First-principles data

SevenNet-0 (machine-learned potential) predicts that Cd2WMoN4 (space group P-6m2) (remark: doubtful: it relaxed to a cell whose proportions differ from the given one's by over 8%) has a V/N of 12 Å3/atom.

vdW-DF2 gives TaCo6Al5 (space group Cmmm) a DOS within ~0.4 eV of EF of 0.537 states/eV per atom, a spin polarisation in the vicinity of the Fermi level of 27.43 % and a largest on-site spin moment of 0.440 μ_B.

r2SCAN+D3(BJ) gives ferroelectric thiourea (CH4N2S) a conduction-band effective mass of 2.14 m₀.

r2SCAN+SOC gives cubic GaMnPd2 (space group Fm-3m) (at the lattice parameters of Co2MnGa) a total magnetic moment per atom of 1.0 μB/atom.

r²SCAN gives NaCuIn2Se4 (space group I-42m) (on the lattice of AgCuIn2Se4) a ⟨dNN⟩ of 2.486 Å and an average nearest-neighbor distance at the 4-coordinate Na site of 2.710 Å.

r2SCAN+SOC gives tetragonal La4PS7 (space group P-4m2) a calculated bandgap energy of 0.0 eV.

rVV10 gives monoclinic Br2C4F6Te (space group C2/c) (external pressure of 3 GPa) a harmonic average of the effective mass of holes over crystal directions of 1.756 m₀.

PBEsol predicts that rhombohedral Cr3Ge2Mo3 (space group R32) has a formation energy of -0.2 eV per atom.